Relaxed structures from a DFT study of CH3 adsorbed on Al-terminated Al3Ti(110) precovered with 10.0 Cl per nm²

They can include metastable forms and reference structures, such as a clean host or a free molecule. Learned potentials proposed many of the starting structures, and made any amorphous part.

A slab (Al66CCl14H3Ti18), relaxed in rev-vdW-DF2 with the first 48 atoms held:
102
Lattice="10.842 0 0 -2.7105 12.9145 0 0 0 25" pbc="T T F"
Al 1.355 2.152 6
Al 4.066 2.152 6
Al 6.776 2.152 6
Al 9.487 2.152 6
Al -1.355 6.457 6
Al 1.355 6.457 6
Al 4.066 6.457 6
Al 6.776 6.457 6
Al -1.355 10.762 6
Al 1.355 10.762 6
Al 4.066 10.762 6
Al 6.776 10.762 6
Al 0 0 7.355
Ti 2.711 0 7.355
Al 5.421 0 7.355
Ti 8.132 0 7.355
Ti 0 4.305 7.355
Al 2.71 4.305 7.355
Ti 5.421 4.305 7.355
Al 8.132 4.305 7.355
Al 0 8.61 7.355
Ti 2.711 8.61 7.355
Al 5.421 8.61 7.355
Ti 8.131 8.61 7.355
Al 1.355 2.152 8.71
Al 4.066 2.152 8.71
Al 6.776 2.152 8.71
Al 9.487 2.152 8.71
Al -1.355 6.457 8.71
Al 1.355 6.457 8.71
Al 4.066 6.457 8.71
Al 6.776 6.457 8.71
Al -1.355 10.762 8.71
Al 1.355 10.762 8.71
Al 4.066 10.762 8.71
Al 6.776 10.762 8.71
Ti 0 0 10.066
Al 2.711 0 10.066
Ti 5.421 0 10.066
Al 8.132 0 10.066
Al 0 4.305 10.066
Ti 2.71 4.305 10.066
Al 5.421 4.305 10.066
Ti 8.132 4.305 10.066
Ti 0 8.61 10.066
Al 2.711 8.61 10.066
Ti 5.421 8.61 10.066
Al 8.131 8.61 10.066
Al 6.743 2.154 11.4
Al 4.084 6.446 11.4
Al 1.357 6.457 11.357
Al 9.467 6.466 11.417
Al 6.808 10.759 11.404
Al 9.472 2.139 11.463
Al 1.38 2.169 11.511
Al 4.075 2.153 11.463
Al 6.781 6.456 11.457
Al 1.333 10.744 11.512
Al -1.363 10.765 11.454
Al 4.083 10.772 11.463
Ti -0.023 4.342 12.732
Al 8.082 4.295 12.746
Al 2.675 4.474 12.739
Al 0.038 8.436 12.747
Ti 2.738 8.573 12.742
Ti 8.13 0 12.759
Ti 5.397 4.316 12.803
Al 5.48 8.581 12.77
Ti 8.167 8.629 12.78
Al -2.685 12.912 12.86
Ti -0.002 12.913 12.918
Al 2.681 12.905 12.855
Al 6.958 2.134 14.036
Al 6.597 10.771 14.05
Al 3.395 2.311 14.057
Al -0.707 10.601 14.055
Al 1.338 6.443 14.184
Al 9.392 6.362 14.192
Al 4.14 6.514 14.176
Al 6.824 6.441 14.262
Cl -0.411 3.186 14.747
Cl 3.167 9.692 14.765
Al 4.3 11.816 14.845
Al 9.248 1.091 14.852
Cl 5.231 3.222 15.22
Cl 8.323 9.635 15.214
Al 1.589 0.713 15.318
Al 1.123 12.196 15.308
C 8.032 5.615 15.818
H 8.841 4.873 15.908
H 7.126 5.004 15.986
Cl 2.816 5.96 15.981
Cl -0.152 6.975 15.996
Cl 5.601 7.431 15.954
Cl 0.469 10.094 16.045
Cl 2.26 2.812 16.072
Cl 5.702 10.781 16.345
Cl 7.881 2.18 16.358
Cl 10.555 0.385 16.586
H 8.111 6.339 16.639
Cl 3.001 12.54 16.575
Cl -0.001 12.9 17.26

A slab (Al66CCl14H3Ti18), relaxed in rev-vdW-DF2 with the first 48 atoms held:
102
Lattice="10.842 0 0 -2.7105 12.9145 0 0 0 25" pbc="T T F"
Al 1.355 2.152 6
Al 4.066 2.152 6
Al 6.776 2.152 6
Al 9.487 2.152 6
Al -1.355 6.457 6
Al 1.355 6.457 6
Al 4.066 6.457 6
Al 6.776 6.457 6
Al -1.355 10.762 6
Al 1.355 10.762 6
Al 4.066 10.762 6
Al 6.776 10.762 6
Al 0 0 7.355
Ti 2.711 0 7.355
Al 5.421 0 7.355
Ti 8.132 0 7.355
Ti 0 4.305 7.355
Al 2.71 4.305 7.355
Ti 5.421 4.305 7.355
Al 8.132 4.305 7.355
Al 0 8.61 7.355
Ti 2.711 8.61 7.355
Al 5.421 8.61 7.355
Ti 8.131 8.61 7.355
Al 1.355 2.152 8.71
Al 4.066 2.152 8.71
Al 6.776 2.152 8.71
Al 9.487 2.152 8.71
Al -1.355 6.457 8.71
Al 1.355 6.457 8.71
Al 4.066 6.457 8.71
Al 6.776 6.457 8.71
Al -1.355 10.762 8.71
Al 1.355 10.762 8.71
Al 4.066 10.762 8.71
Al 6.776 10.762 8.71
Ti 0 0 10.066
Al 2.711 0 10.066
Ti 5.421 0 10.066
Al 8.132 0 10.066
Al 0 4.305 10.066
Ti 2.71 4.305 10.066
Al 5.421 4.305 10.066
Ti 8.132 4.305 10.066
Ti 0 8.61 10.066
Al 2.711 8.61 10.066
Ti 5.421 8.61 10.066
Al 8.131 8.61 10.066
Al 1.338 2.145 11.427
Al 4.06 2.156 11.448
Al 6.789 2.174 11.425
Al 6.757 6.436 11.408
Al 4.09 6.455 11.409
Al -1.344 10.785 11.391
Al 1.338 10.785 11.385
Al 9.476 2.141 11.547
Al 1.372 6.481 11.481
Al 9.456 6.455 11.498
Al 4.053 10.765 11.474
Al 6.781 10.765 11.465
Al -0.001 0.049 12.733
Ti 2.689 0.007 12.784
Al 5.408 0.052 12.751
Ti -0.009 4.304 12.771
Al 2.696 4.322 12.771
Ti 5.422 4.299 12.809
Al 5.426 8.57 12.795
Ti 8.123 8.642 12.769
Al 0.006 8.743 12.772
Ti 2.731 8.662 12.782
Ti 5.381 12.875 12.751
Al 8.168 4.201 12.882
Al 7.169 6.416 14.017
Al 3.694 6.471 14.031
Al 1.691 10.834 14.013
Al -1.756 10.854 14.018
Al 6.722 2.126 14.188
Al 1.214 2.23 14.168
Al 4 2.194 14.253
Cl 0.089 5.957 14.667
Al -1.516 7.775 14.903
Al 6.962 9.501 14.934
Al 3.94 9.666 14.9
Cl 5.388 11.724 14.866
Al 1.6 7.859 15
Cl 5.388 5.403 15.241
Cl -0.017 11.898 15.234
Al 9.971 3.437 15.443
Cl -0.107 1.151 15.762
Cl 5.251 1.142 15.895
Cl 2.651 3.006 15.957
Cl 7.837 2.802 16.088
Cl 8.123 6.521 16.371
Cl 8.106 10.731 16.431
Cl 2.707 6.621 16.504
Cl -0.035 8.582 16.496
Cl 5.42 8.783 16.482
Cl 2.7 10.689 16.472
C -0.33 4.104 17.223
H 0.681 4.535 17.234
H 9.819 4.867 17.603
H -0.346 3.252 17.921

A slab (Al66CCl14H3Ti18), relaxed in rev-vdW-DF2 with the first 48 atoms held:
102
Lattice="10.842 0 0 -2.7105 12.9145 0 0 0 25" pbc="T T F"
Al 1.355 2.152 6
Al 4.066 2.152 6
Al 6.776 2.152 6
Al 9.487 2.152 6
Al -1.355 6.457 6
Al 1.355 6.457 6
Al 4.066 6.457 6
Al 6.776 6.457 6
Al -1.355 10.762 6
Al 1.355 10.762 6
Al 4.066 10.762 6
Al 6.776 10.762 6
Al 0 0 7.355
Ti 2.711 0 7.355
Al 5.421 0 7.355
Ti 8.132 0 7.355
Ti 0 4.305 7.355
Al 2.71 4.305 7.355
Ti 5.421 4.305 7.355
Al 8.132 4.305 7.355
Al 0 8.61 7.355
Ti 2.711 8.61 7.355
Al 5.421 8.61 7.355
Ti 8.131 8.61 7.355
Al 1.355 2.152 8.71
Al 4.066 2.152 8.71
Al 6.776 2.152 8.71
Al 9.487 2.152 8.71
Al -1.355 6.457 8.71
Al 1.355 6.457 8.71
Al 4.066 6.457 8.71
Al 6.776 6.457 8.71
Al -1.355 10.762 8.71
Al 1.355 10.762 8.71
Al 4.066 10.762 8.71
Al 6.776 10.762 8.71
Ti 0 0 10.066
Al 2.711 0 10.066
Ti 5.421 0 10.066
Al 8.132 0 10.066
Al 0 4.305 10.066
Ti 2.71 4.305 10.066
Al 5.421 4.305 10.066
Ti 8.132 4.305 10.066
Ti 0 8.61 10.066
Al 2.711 8.61 10.066
Ti 5.421 8.61 10.066
Al 8.131 8.61 10.066
Al 4.082 2.151 11.347
Al 6.766 2.157 11.405
Al -1.342 6.476 11.354
Al 1.363 6.459 11.434
Al -1.369 10.771 11.41
Al 6.816 10.773 11.366
Al 1.365 2.151 11.474
Al 9.469 2.154 11.495
Al 4.044 6.442 11.457
Al 6.77 6.436 11.491
Al 1.34 10.741 11.523
Al 4.098 10.749 11.51
Ti -0.021 4.338 12.682
Al 2.637 4.344 12.724
Al 5.522 8.604 12.738
Ti 2.684 0.019 12.79
Ti 8.146 0.021 12.807
Al 5.421 0.091 12.771
Ti 5.389 4.259 12.765
Al 8.11 4.307 12.803
Al -0.055 8.551 12.787
Ti 2.761 8.572 12.845
Ti 8.16 8.594 12.837
Al 8.136 12.858 12.807
Al 3.702 2.17 13.894
Al 6.495 10.789 13.946
Al 9.421 6.327 14.039
Al 7.059 2.155 14.069
Al -1.016 10.746 14.059
Al 4.054 5.959 14.241
Al 6.77 6.227 14.33
Cl 2.731 10.428 14.69
Cl 0.037 2.904 14.774
Al 1.044 5.592 14.756
Cl 1.282 7.918 14.817
Al 9.331 1.004 14.922
Al 1.542 0.963 15.014
Cl 4.412 8.051 15.011
Al 1.134 12.142 14.999
Al 4.36 12.081 15.091
Cl 5.279 3.088 15.292
Cl 8.019 9.678 15.296
Cl 2.826 5.38 16.207
Cl 8.128 2.329 16.349
Cl -0.68 5.983 16.324
C 6.761 6.183 16.337
Cl -0.038 10.772 16.395
Cl 5.374 0.021 16.522
Cl 10.728 0.099 16.475
Cl 2.562 1.891 16.734
H 7.377 5.333 16.671
Cl 5.316 10.983 16.742
H 5.752 6.051 16.758
H 7.188 7.103 16.765

A slab (Al66CCl14H3Ti18), relaxed in rev-vdW-DF2 with the first 48 atoms held:
102
Lattice="10.842 0 0 -2.7105 12.9145 0 0 0 25" pbc="T T F"
Al 1.355 2.152 6
Al 4.066 2.152 6
Al 6.776 2.152 6
Al 9.487 2.152 6
Al -1.355 6.457 6
Al 1.355 6.457 6
Al 4.066 6.457 6
Al 6.776 6.457 6
Al -1.355 10.762 6
Al 1.355 10.762 6
Al 4.066 10.762 6
Al 6.776 10.762 6
Al 0 0 7.355
Ti 2.711 0 7.355
Al 5.421 0 7.355
Ti 8.132 0 7.355
Ti 0 4.305 7.355
Al 2.71 4.305 7.355
Ti 5.421 4.305 7.355
Al 8.132 4.305 7.355
Al 0 8.61 7.355
Ti 2.711 8.61 7.355
Al 5.421 8.61 7.355
Ti 8.131 8.61 7.355
Al 1.355 2.152 8.71
Al 4.066 2.152 8.71
Al 6.776 2.152 8.71
Al 9.487 2.152 8.71
Al -1.355 6.457 8.71
Al 1.355 6.457 8.71
Al 4.066 6.457 8.71
Al 6.776 6.457 8.71
Al -1.355 10.762 8.71
Al 1.355 10.762 8.71
Al 4.066 10.762 8.71
Al 6.776 10.762 8.71
Ti 0 0 10.066
Al 2.711 0 10.066
Ti 5.421 0 10.066
Al 8.132 0 10.066
Al 0 4.305 10.066
Ti 2.71 4.305 10.066
Al 5.421 4.305 10.066
Ti 8.132 4.305 10.066
Ti 0 8.61 10.066
Al 2.711 8.61 10.066
Ti 5.421 8.61 10.066
Al 8.131 8.61 10.066
Al 6.745 2.158 11.405
Al 1.364 6.456 11.371
Al 4.073 6.451 11.43
Al 6.773 6.453 11.436
Al 9.47 6.466 11.402
Al 6.807 10.753 11.407
Al 9.468 2.142 11.466
Al 1.378 2.164 11.511
Al 4.075 2.152 11.46
Al 1.329 10.749 11.498
Al -1.366 10.755 11.463
Al 4.083 10.778 11.454
Ti -0.023 4.34 12.738
Al 2.67 4.424 12.721
Al 0.039 8.433 12.744
Ti 2.727 8.617 12.722
Ti 8.136 0 12.757
Ti 5.382 4.316 12.804
Al 8.077 4.331 12.763
Al 5.466 8.578 12.765
Ti 8.156 8.589 12.804
Al -2.681 12.913 12.857
Ti 0.003 12.906 12.921
Al 2.688 12.906 12.858
Al 6.969 2.14 14.044
Al 6.602 10.767 14.048
Al 3.431 2.29 14.062
Al -0.706 10.595 14.062
Al 1.403 6.44 14.176
Al 9.441 6.382 14.183
Al 4.039 6.489 14.193
Al 6.744 6.457 14.257
Al 9.266 1.1 14.845
Cl -0.417 3.208 14.764
Cl 3.162 9.695 14.753
Al 4.315 11.834 14.854
Cl 5.242 3.242 15.228
Cl 8.322 9.65 15.227
Al 1.586 0.702 15.307
Al 1.123 12.191 15.311
C 2.783 5.987 15.847
Cl 8.006 5.5 15.948
Cl 5.439 7.42 15.942
Cl -0.061 6.988 15.98
Cl 2.273 2.803 16.086
H 1.943 5.305 16.052
H 3.65 5.362 16.126
Cl 0.473 10.093 16.056
Cl 7.875 2.146 16.343
Cl 5.693 10.772 16.349
H 2.735 6.839 16.539
Cl 10.559 0.38 16.583
Cl 2.997 12.531 16.58
Cl -0.002 12.899 17.259

A slab (Al66CCl14H3Ti18), relaxed in rev-vdW-DF2 with the first 48 atoms held:
102
Lattice="10.842 0 0 -2.7105 12.9145 0 0 0 25" pbc="T T F"
Al 1.355 2.152 6
Al 4.066 2.152 6
Al 6.776 2.152 6
Al 9.487 2.152 6
Al -1.355 6.457 6
Al 1.355 6.457 6
Al 4.066 6.457 6
Al 6.776 6.457 6
Al -1.355 10.762 6
Al 1.355 10.762 6
Al 4.066 10.762 6
Al 6.776 10.762 6
Al 0 0 7.355
Ti 2.711 0 7.355
Al 5.421 0 7.355
Ti 8.132 0 7.355
Ti 0 4.305 7.355
Al 2.71 4.305 7.355
Ti 5.421 4.305 7.355
Al 8.132 4.305 7.355
Al 0 8.61 7.355
Ti 2.711 8.61 7.355
Al 5.421 8.61 7.355
Ti 8.131 8.61 7.355
Al 1.355 2.152 8.71
Al 4.066 2.152 8.71
Al 6.776 2.152 8.71
Al 9.487 2.152 8.71
Al -1.355 6.457 8.71
Al 1.355 6.457 8.71
Al 4.066 6.457 8.71
Al 6.776 6.457 8.71
Al -1.355 10.762 8.71
Al 1.355 10.762 8.71
Al 4.066 10.762 8.71
Al 6.776 10.762 8.71
Ti 0 0 10.066
Al 2.711 0 10.066
Ti 5.421 0 10.066
Al 8.132 0 10.066
Al 0 4.305 10.066
Ti 2.71 4.305 10.066
Al 5.421 4.305 10.066
Ti 8.132 4.305 10.066
Ti 0 8.61 10.066
Al 2.711 8.61 10.066
Ti 5.421 8.61 10.066
Al 8.131 8.61 10.066
Al -1.332 10.695 11.348
Al 1.356 2.098 11.407
Al 6.798 2.172 11.399
Al 9.498 2.152 11.428
Al 6.741 6.468 11.351
Al 1.379 10.763 11.373
Al 4.08 2.15 11.503
Al 1.387 6.463 11.47
Al 4.074 6.465 11.452
Al 9.442 6.456 11.464
Al 6.759 10.749 11.481
Al 4.064 10.8 11.552
Ti -0.044 4.316 12.674
Al -2.626 12.681 12.684
Ti -0.023 12.886 12.726
Ti 8.157 0.024 12.756
Al 8.139 4.133 12.828
Al 2.676 4.187 12.815
Ti 5.398 4.299 12.827
Al 0.046 8.603 12.844
Ti 8.173 8.616 12.806
Ti 2.725 8.667 12.825
Al 5.433 0.042 12.852
Al 5.44 8.637 12.905
Al 7.163 6.419 13.862
Al 0.794 2.277 13.959
Al -1.348 10.755 14.046
Al 1.35 10.847 14.024
Al 6.665 2.119 14.08
Al 3.665 6.446 14.068
Cl 0.16 5.843 14.529
Cl 9.876 0.734 14.601
Al 4.158 2.837 14.785
Al -1.478 7.529 14.927
Al 3.731 9.943 14.886
Cl 2.485 1.08 15.047
Al 7.226 9.565 15.092
Al 9.614 3.834 15.348
Cl 5.547 5.719 15.288
Al 1.891 7.975 15.346
Cl 5.446 11.344 15.27
Cl 2.136 11.704 15.984
Cl 7.674 2.534 16.09
Cl 2.62 5.974 16.25
Cl -2.07 11.151 16.186
Cl 8.544 5.779 16.366
Cl -0.013 8.327 16.603
Cl 4.2 3.048 16.922
C -0.108 3.305 16.897
H 0.888 3.773 16.871
Cl 3.405 8.968 16.919
H 0.024 2.214 16.984
Cl 6.754 8.595 16.959
H -0.609 3.637 17.822

A slab (Al66Cl14Ti18), relaxed in rev-vdW-DF2 with the first 48 atoms held:
98
Lattice="10.842 0 0 -2.7105 12.9145 0 0 0 25" pbc="T T F"
Al 1.355 2.152 6
Al 4.066 2.152 6
Al 6.776 2.152 6
Al 9.487 2.152 6
Al -1.355 6.457 6
Al 1.355 6.457 6
Al 4.066 6.457 6
Al 6.776 6.457 6
Al -1.355 10.762 6
Al 1.355 10.762 6
Al 4.066 10.762 6
Al 6.776 10.762 6
Al 0 0 7.355
Ti 2.711 0 7.355
Al 5.421 0 7.355
Ti 8.132 0 7.355
Ti 0 4.305 7.355
Al 2.71 4.305 7.355
Ti 5.421 4.305 7.355
Al 8.132 4.305 7.355
Al 0 8.61 7.355
Ti 2.711 8.61 7.355
Al 5.421 8.61 7.355
Ti 8.131 8.61 7.355
Al 1.355 2.152 8.71
Al 4.066 2.152 8.71
Al 6.776 2.152 8.71
Al 9.487 2.152 8.71
Al -1.355 6.457 8.71
Al 1.355 6.457 8.71
Al 4.066 6.457 8.71
Al 6.776 6.457 8.71
Al -1.355 10.762 8.71
Al 1.355 10.762 8.71
Al 4.066 10.762 8.71
Al 6.776 10.762 8.71
Ti 0 0 10.066
Al 2.711 0 10.066
Ti 5.421 0 10.066
Al 8.132 0 10.066
Al 0 4.305 10.066
Ti 2.71 4.305 10.066
Al 5.421 4.305 10.066
Ti 8.132 4.305 10.066
Ti 0 8.61 10.066
Al 2.711 8.61 10.066
Ti 5.421 8.61 10.066
Al 8.131 8.61 10.066
Al 4.102 6.447 11.333
Al 1.357 2.128 11.412
Al 4.08 2.14 11.433
Al 6.783 2.183 11.423
Al 9.496 2.157 11.405
Al 6.765 6.456 11.424
Al -1.332 10.793 11.403
Al 1.369 6.44 11.477
Al 9.47 6.452 11.507
Al 1.345 10.762 11.469
Al 4.051 10.756 11.5
Al 6.792 10.788 11.473
Al 2.717 4.187 12.74
Ti 2.728 0.023 12.802
Ti 8.146 0.03 12.798
Al 0.023 0.088 12.771
Al 5.447 0.06 12.761
Ti 0.022 4.284 12.787
Ti 5.431 4.293 12.792
Al 8.154 4.261 12.797
Ti 2.692 8.54 12.823
Al -0.026 8.628 12.802
Al 5.388 8.568 12.825
Ti 8.092 8.671 12.783
Al 3.755 6.341 13.843
Al -1.658 10.855 14.029
Al 7.16 6.416 14.063
Al 2.009 10.769 14.123
Al 6.776 2.13 14.242
Al 1.387 2.204 14.242
Al 9.51 2.226 14.211
Al 4.079 2.166 14.28
Al 1.366 7.411 14.849
Al 6.805 9.852 14.813
Cl 5.507 11.831 14.9
Cl 0.211 5.426 14.985
Al 9.136 8.009 15.006
Cl 0.131 11.819 15.192
Cl 5.306 5.422 15.285
Al 3.666 8.877 15.31
Cl 5.389 1.223 15.981
Cl 0.041 1.358 15.957
Cl 8.095 2.983 15.983
Cl 2.761 3.153 15.974
Cl 8.152 6.409 16.297
Cl 8.202 10.853 16.347
Cl 2.833 10.711 16.406
Cl -0.103 8.488 16.492
Cl 5.6 8.838 16.541
Cl 2.762 7.202 16.766
